DFT results

| Formula | Symmetry | System | Functional | Remark | Result | experiment |
|---|---|---|---|---|---|---|
| CoPd2Ni3 | C2 | -3% uniaxial strain along [001], other dimensions held | PBEsol | - | N(E) within ~0.2 eV of E_F 1.355 states/eV per atom; DOS spin polarization near E_F -76.85 %; highest spin magnetic moment among all atomic sites 1.883 μ_B; strain energy 11.20 meV/atom; uniaxial stress (tension positive) -10.15 GPa | - |
| IrRhCo2 | Cm | +2% uniaxial strain along [010] | WC | - | N(E) within ~0.2 eV of E_F 1.437 states/eV per atom; average Fermi velocity 3.061 10⁵ m/s; DOS spin polarization near E_F -7.98 %; highest spin magnetic moment among all atomic sites 1.240 μ_B | - |
| Nb2CO2 | - | sheet, -2% biaxial strain in its plane | PBE | - | N(E) within ~0.2 eV of E_F 0.213 states/eV per atom; strain energy 16.67 meV/atom; avg. in-plane σ_2D (tension > 0) -8.098 N/m | - |
| magnesium sulfide | F4̄3m, No. 216 | +1.5% uniaxial strain along [111] | SevenNet-0+D3(BJ) (machine-learned potential) | - | strain energy 1.260 meV/atom; uniaxial stress (tension positive) 1.230 GPa | - |
| CuAu-ordered Al₀.₅In₀.₅As | P4̄m2, No. 115 | - | PBEsol | - | average electron effective mass 0.05 m_0 | - |
| CdZnSeTe | P3m1 | +2.25% biaxial strain in the (11-20) plane, other dimensions held | PBE | - | average electron effective mass 0.06 m_0 | - |
| Hf₂Zr₃Ti₃Si₈ | Pmm2, No. 25 | - | r2SCAN | - | distance from hafnium to the furthest atom in its first coordination sphere 3.337 Å | - |
| ordered GaSe₀.₅S₀.₅ | P6̄m2, No. 187 | -1% uniaxial strain along [1-100] | optB88-vdW | - | average electron effective mass 0.15 m_0 | - |
| CuIn | P4/mmm, No. 123 | - | r2SCAN | doubtful | average Fermi velocity 11.12 10⁵ m/s | - |
| MgNb₃ | Pm3̄n, No. 223 | +2% biaxial strain in the (001) plane | LDA | - | calculated band-gap energy 0.0 eV | - |
| ZrTa₃Si₄ | Pm, No. 6 | - | RPBE | - | V/N 16 Å³/atom | - |
| WZ aluminum arsenide | - | - | RPBE+D3 | - | G_VRH 39.37 GPa; Young's modulus (Voigt–Reuss–Hill average) 99.75 GPa; C11 128.5 GPa; C12 49.00 GPa; C13 33.30 GPa | AlAs (F-43m): shear modulus 44 GPa, Young's modulus 116 GPa |